DFT results

[HSE06+BSE] N [C2221], at 0.5 GPa: 50th-percentile optical transition energy = 11.98 eV
[PBEsol] VTa8 [I4/mmm]: electronic density of states near the Fermi level (within about 0.2 eV) = 1.401 states/eV per atom, G_VRH = 65.69 GPa, E_Hill = 178.1 GPa, C11 = 286.3 GPa, C12 = 163.9 GPa, C13 = 165.0 GPa
[MS-PBEl] Ag2Al2S3Te [C2], [001] axis strained uniaxially by +1.6%: calculated E_gap = 2.0 eV
[MACE-MPA-0 (machine-learned potential)] Pt2NiPdGe2 [P-4m2] (remark: without LO-TO splitting): highest optical phonon frequency at Γ = 250 cm^-1
[PET-OMat-S (machine-learned potential)] Lu2GeSe [R-3m]: formation energy = -1.3 eV per atom
[HSE12] ordered Hf0.75Zr0.25Fe2 [R3m]: electronic density of states near the Fermi level (within about 0.4 eV) = 0.249 states/eV per atom, spin polarisation near the Fermi level = 65.00 %, max. atomic spin moment ms = 2.963 μ_B
[TM] Sc2Pt3Pd3 [Pmmm]: electronic density of states near the Fermi level (within about 0.2 eV) = 0.798 states/eV per atom
[WC] LaOsAl4 [Pmma]: electronic density of states near the Fermi level (within about 0.4 eV) = 0.418 states/eV per atom